Simulation summary

We ran PBEsol on intermetallic TaTiIr10 [Pmmm] and found that its N(E) within ~0.4 eV of E_F is 0.747 states/eV per atom.
When arsenic monoxide [Cmc21] (pressure: 4.5 GPa) is calculated with PBEsol+D3, the N(E) within ~0.4 eV of E_F is 0.227 states/eV per atom.
We ran PBEsol on intermetallic FeSn5 [I4/mcm] and found that its N(E) within ~0.4 eV of E_F is 0.559 states/eV per atom, its spin polarization ratio near the Fermi energy is -9.50 %, its shear modulus (VRH average) is 16.39 GPa, its Hill-averaged Young's modulus is 45.30 GPa, its stiffness matrix element C11 is 91.34 GPa and its stiffness matrix element C12 is 39.03 GPa.
When γ2-CoZn13 is calculated with vdW-DF-cx, the N(E) within ~0.4 eV of E_F is 0.230 states/eV per atom.